Calculated properties

1. OH-terminated amorphous Al2O3 (7.2 OH nm⁻²), reaction O-H* + MoCp2H2 → O-MoH2(C5H5)* + CpH (MoCp2H2 = bis(cyclopentadienyl)dihydridomolybdenum) at a full inhibitor layer of acetylacetone (enol) (bound by Hacac + OH* → C5H7O2* + H2O; 3.6 per nm²), 1.11 nm² surface unit cell, gas-phase pressure of 10 Pa: transition-state theory on optB88-vdW//r²SCAN+rVV10 (remark: not checked against measurements; from a constrained structure, not a true saddle; one patch of a glass that a learned potential made; the final products' energy is unknown; the slab has a lower form; with estimated vibrations) log10 of the net rate per site in s⁻¹ at 150 °C, ignoring competing reactions -48.3, log10 of the net rate per site in s⁻¹ at 250 °C, ignoring competing reactions -39.3, log10 of the net rate per site in s⁻¹ at 350 °C, ignoring competing reactions -33.1
2. amorphous InGaZnO4 (cooled at 270 K/ps), O atom (bonded to 2 In and 2 Zn; 2.89 Å from the defect) at interstitial H (charge +1; as a hydroxyl; nearest metals Zn at 2.4 Å, In at 2.6 Å, Ga at 2.6 Å, In at 2.8 Å and In at 2.9 Å): HSE06 on r²SCAN geometries (remark: such values missed their lab check; a learned potential made the glass) NQCC C_Q for ¹⁷O -2.12 MHz
3. isolated system of one neutral magnesium atom and one neutral thallium atom, lowest state found, referenced to the free atoms: scalar-relativistic PBE0 (remark: not checked against measurements) interatomic potential energy U(r) at r = 0.6 Å 813.8 eV, interatomic potential energy U(r) at r = 0.7 Å 486.6 eV, interatomic potential energy U(r) at r = 0.8 Å 306.6 eV
4. cycloocta-1,5-diene adlayer on Pt(111), 1.29 nm² cell, cod: 1,5-cyclooctadiene: rev-vdW-DF2 work function at a coverage of 3.1 per nm² 4.49 eV, layer-averaged Bader charge of the adsorbates at a surface density of 3.1 nm⁻² 0.01 e
5. amorphous Ga-Zn oxide (Ga:Zn = 1:1), O vacancy holding one H (charge 0; as H on metal; the missing O was bonded to 2 Ga and 2 Zn; nearest metals Ga at 1.6 Å, Ga at 1.7 Å, Zn at 2.1 Å, Zn at 2.4 Å and Zn at 2.9 Å): DFT (r2SCAN) (remark: not checked against measurements; a learned potential made the glass; this form is never the stable one in HSE06) square root of the second central moment of the full EPR spectrum due to In, Ga and H hyperfine interactions 33.1 mT, square root of the second central moment of the full EPR spectrum due to In, Ga and H hyperfine interactions without the nucleus contributing most 5.2 mT, spin participation ratio (as a fraction of a cell of about 160 atoms) 0.067
6. MoP (space group P-6m2), free-standing 1.75 nm thick (0001) film, 11 atomic layers, both faces Mo-terminated, with 5.5 N atoms/nm² adsorbed in an ordered layer on the top face: PBEsol on rescaled r²SCAN geometries (remark: not checked against measurements) nitrogen adsorption energy ΔE_ads per adatom (referenced to ½ N2, negative if favorable, without zero-point correction) -2.05 eV
7. gas-phase dissociation SiMe2(NHMe)⁺ → SiMe2 + NHMe⁺ (rearranged): ωB97M-V//ωB97X-D3(BJ) (remark: not checked against measurements) reaction energy for dissociation at 0 K 3.58 eV
8. Si2N2O (space group Cmc2_1), O monovacancy, charge +1, spin 1/2, about Cs symmetry, nucleus: O with 2 Si at 1.62 to 1.63 Å, 4.13 Å from the atom with the most spin, mean of 2 alike: PBEsol on HSE06 geometries (remark: this charge is never the stable one) ¹⁷O hyperfine coupling (Axx + Ayy + Azz)/3 -1.37 MHz, ¹⁷O axial hyperfine parameter b with A∥ = a + 2b -0.71 MHz, ¹⁷O nuclear quadrupole coupling e²Qq/h -5.15 MHz, Voronoi spin population of the atom 0.004 electrons
9. non-crystalline In2O3, O atom (neighbours In at 2.10 Å (which has 5 O), In at 2.21 Å (6 O), In at 2.21 Å (6 O); 2.48 Å from the defect) at an O vacancy (charge +2; the missing O was bonded to 3 In; nearest metals In at 2.5 Å, In at 2.7 Å, In at 2.8 Å, In at 2.9 Å and In at 3.6 Å): DFT (r2SCAN) (remark: such values missed their lab check; a learned potential made the glass) NQCC C_Q for ¹⁷O 3.27 MHz, asymmetry parameter η of the electric field gradient tensor 0.32
10. germanium (100)-(2×1) surface with one OH group and one hydrogen atom per dimer and the groups lined up on one side of the row, band of the scissor of CH2 bonded to C and N (mixed with the antisymmetric deformation of CH3 bonded to C; antisymmetric deformation of CH3 bonded to N; 3 modes per cell) at the reacting site after the step O-H* + Hf(NEtMe)4 → O-Hf(NEtMe)3* + HNEtMe, supercell cross-section 1.3 nm²: r²SCAN+rVV10 (remark: the product may have lower forms) lower end of the band's harmonic frequency range 1487 cm-1, ω_harm (highest mode of the band) 1504 cm-1
11. SnO2 (P42/mnm) at a substitutional Bi doping level of 5.7×10²⁰/cm³ (2.08% of Sn positions), periodic neutral impurities, r2SCAN lattice of the undoped host, spin-orbit coupling neglected: TASK on r²SCAN geometries (remark: not checked against measurements; one dopant per cell can't show mixed charge states) free-carrier-to-dopant ratio n_free/N_dop (carriers in host bands) 0.00
12. bare β-Si3N4 (0001) surface, C atom (bonded to H and 2 C, and to Si of the surface) of intact adsorbed acetylacetone (enol), adsorbed at an areal density of 0.67/nm²: r²SCAN ΔSCF on r²SCAN+rVV10 geometries (remark: its lab check passed, but had no case like this; the surface is metastable, as it has a lower form; at best metastable, as a reacted form is lower) C 1s XPS binding energy referred to the vacuum level of the surface before adsorption and calibrated to a single measured peak 290.92 eV
13. a single Ru adatom at a B step (with a triangular microfacet) of Rh(111): transition-state theory on RPBE with PBEsol's prefactor (remark: the same calculation in r2SCAN+rVV10 missed its lab check on barriers; the adatom is metastable, as it's lower once it enters or rearranges the surface; functionals disagree on its spin) per-path rate constant for interlayer hopping down the step at 25 °C 2.2e+06 s⁻¹, per-path rate constant for interlayer hopping down the step at 100 °C 3.4e+07 s⁻¹, per-path rate constant for interlayer hopping down the step at 250 °C 7.4e+08 s⁻¹, per-path rate constant for interlayer hopping down the step at 400 °C 4.1e+09 s⁻¹
14. trigonal YOF, Zr substitutional on Y: DD-RSH-CAM (remark: this method missed its lab check on levels) spectral width of the emission at T = 300 K (h⁺ capture, initial q = 0) 0.81 eV
15. bare ruthenium(0001) versus amorphous SiO2, OH coverage 4.1 nm⁻², initial uptake of dicarbonyl(cyclopentadienyl)(ethyl)ruthenium after the inhibitor aniline (100 Pa; a full layer wherever it stays), precursor pressure of 10 Pa: transition-state theory on r²SCAN+rVV10 (no better than guessing on published processes) (remark: this method missed its lab check on sticking probabilities; first steps on ideal surfaces, not a film's selectivity; one patch of a glass that a learned potential made; the slab has a lower form; this approach missed its lab check on selectivity; uptake on Ru(0001) may be too high; uptake on SiO2 is rough) log10 of the relative uptake rate on Ru(0001) versus SiO2 at 150 °C 6.3, log10 of the relative uptake rate on Ru(0001) versus SiO2 at 250 °C 6.1, log10 of the relative uptake rate on Ru(0001) versus SiO2 at 350 °C 5.9
16. titanium-doped tetragonal-phase HfO2 (P42/nmc), doping level 6.25% of cation sites, lattice-matched to the polar phase's (001) plane under 0% biaxial strain, own minimum-energy orientation, cation disorder from a single Hf30Ti2O64 SQS: DFT (PBEsol) (remark: not checked against measurements; the tetragonal cell is distorted, and is tetragonal only on average) pseudocubic short-axis length 4.999 Å, middle pseudocubic lattice parameter 5.074 Å, largest pseudocubic lattice parameter 5.219 Å
17. gas-phase dissociative ionization e⁻ + InH2(hmds) → InH(hmds)⁺ + H + 2 e⁻, hmds: bis(trimethylsilyl)amido: PBE0-D3(BJ)//ωB97X-D3(BJ) (remark: not checked against measurements) reaction threshold energy from thermochemistry at 0 K 8.71 eV
18. the 180° domain wall on (010) in polar orthorhombic (Pca21) Zr0.75Hf0.25O2, with the tetragonal pattern kept and the polar layers shifted by half a cell, cations ordered with one Hf in each 12-atom cell: HSE06 on r²SCAN+rVV10 geometries (remark: not checked against measurements) calculated band gap Eg (of a single domain, on the supercell's k-mesh) 5.6 eV, calculated band gap Eg (with the walls, on the supercell's k-mesh) 5.5 eV, E_VBM − E_VBM(single domain) 0.12 eV, CBO relative to a single domain -0.01 eV
19. amorphous 3:1:2 indium-gallium-zinc oxide, 36 In atoms, quenched, defect-free, sample ID 7: DFT (r2SCAN) (remark: such values missed their lab check, which had only other elements; a learned potential made the glass) absolute indium-115 quadrupolar coupling C_Q averaged over all indium atoms 216 MHz, mean absolute value of C_Q (e²qQ/h) for ¹¹⁵In in the 13 InO5 polyhedra 220 MHz, mean absolute value of C_Q (e²qQ/h) for ¹¹⁵In in the 22 InO6 polyhedra 212 MHz
20. single cobalt adatom on Cu(100) whose surface layer is a quarter In: DFT (PBEsol) (remark: not checked against measurements; the adatom is metastable, as it's lower once it enters or rearranges the surface; the added element's arrangement is assumed) activation energy for adatom hopping along the easiest direction 0.667 eV, Ea for exchange with a surface atom 0.210 eV
21. intermediate in the gas-phase exchange of ligands between NbBr5 and AlH3 to give NbHBr4 and AlH2Br, singlet spin state, old bonds retained alongside the new: ωB97X-D3(BJ) Al-Br internuclear distance for the bond formed in going from reactants to products 2.38 Å, aluminum-bromine bond order from Mayer analysis for the bond that the reaction forms 0.69
22. amorphous HfO2 with 6.7 OH per nm², HfCl4 adsorbed on a full inhibitor layer of trimethoxy(propyl)silane (bound by Si(nPr)(OMe)3 + H* → SiC5H13O2* + CH4O; 2.5 per nm²), less one molecule per cell,, 1.19 nm² cell: transition-state theory on ωB97M-V//r²SCAN+rVV10 (remark: not checked against measurements; one patch of a glass that a learned potential made; with estimated vibrations) Arrhenius parameter Ea of molecular desorption at 250 °C 1.87 eV, log10 of the first-order rate constant for molecular desorption in s⁻¹ at 150 °C -4.2, log10 of the first-order rate constant for molecular desorption in s⁻¹ at 250 °C 0.1, log10 of the first-order rate constant for molecular desorption in s⁻¹ at 350 °C 2.9
23. MgAl2Si2 (space group P-3m1), cell and coordinates from the r²SCAN meta-GGA: DFT (PBEsol) specific Sharvin conductance, (0001) plane 0.195 ×10¹⁵ S/m², specific Sharvin conductance, (10-10) plane 0.210 ×10¹⁵ S/m², specific Sharvin conductance, (11-20) plane 0.211 ×10¹⁵ S/m², specific Sharvin conductance, (10-11) plane 0.209 ×10¹⁵ S/m²
24. Mo(NH)Cl3* rearrangement to Mo(HCl)NCl2* over Mo/N-terminated β-Mo2N(001): harmonic transition-state theory on rev-vdW-DF2 (remark: this method missed its lab check on barriers; a bond is so stretched that an adsorbate may be little more than its pieces; no saddle was found on the path) common logarithm of the rate constant of the back reaction in s⁻¹ at 300 °C 12.6